Computed values

tetragonal BaSc$_4$In$_5$ [No. 123] / DFT-r2SCAN / elastic shear modulus 22.1 GPa / Young's modulus 58.6 GPa / Poisson's ratio (μ) 0.33 / volumetric mass density 5.93 g cm⁻³ / bulk modulus 56.7 GPa / universal elastic anisotropy index 11
triclinic C$_{26}$H$_{26}$F$_6$N$_8$O$_6$Si [No. 2] / r²SCAN+rVV10 shifted to the HSE06 gap / static index of refraction (electronic only) 1.79 / high-frequency relative permittivity 3.22 / RI at 589 nm 1.90 / long-wavelength birefringence 0.417 / 589 nm birefringence 0.590 / threshold energy for direct absorption of 1 per micrometer 3.02 eV
tetragonal FePdPtZn [No. 119] / DFT-r2SCAN / avg. Bader charge (Fe) 0.82 e / avg. Bader charge (Pd) -0.40 e / avg. Bader charge (Pt) -0.92 e / avg. Bader charge (Zn) 0.51 e
Rb4(O2)Br3 [C2/c] / r²SCAN+rVV10 / E$_f$ -1.6 eV/atom
cubic Rb$_2$AgPbF$_6$ [No. 225] / DFT-r2SCAN / per-atom electron population of the occupied Pb(6p) states 0.7 / normalized first moment of the occupied Pb 6p projected density of states about E$_F$ -5.22 eV / per-atom electron population of the occupied F(2p) states 5.7 / normalized first moment of the occupied F 2p projected density of states about E$_F$ -4.18 eV
ScPd4Sb [C2/m] / DFT-r2SCAN / Sc 3d contribution to N(E$_F$) in states per eV per Sc atom 0.55 / Pd 4d contribution to N(E$_F$) in states per eV per Pd atom 0.19 / Sb 5s contribution to N(E$_F$) in states per eV per Sb atom 0.048 / Sb 5p contribution to N(E$_F$) in states per eV per Sb atom 0.40
hexagonal YCoAl [No. 189] / DFT-r2SCAN / plasma frequency 2.14 eV / rms electron group velocity at E$_F$ 2.30 ×10⁵ m/s / product of resistivity and mean free path 27.0 ×10⁻¹⁶ Ω m² / lowest plasma frequency ω$_p$ 1.45 eV / largest intraband plasma frequency 3.09 eV / best-axis ρλ 14.0 ×10⁻¹⁶ Ω m²
trigonal PdAgSn$_2$ [No. 164] / DFT-r2SCAN / E$_f$ -0.2 eV/atom